DFT results

At the r2SCAN+rVV10 level, amorphous silicon-carbon (35 at.% Si and 65 at.% C, 2.791 g/cc) (remark: a learned potential made the glass) shows a modulus of elasticity of 280 GPa, an average nearest-neighbor bond length of 1.805 angstrom, an energy of formation from the elements of 0.421 eV atom⁻¹ and a mean normal stress (positive in compression) of -2.0 GPa.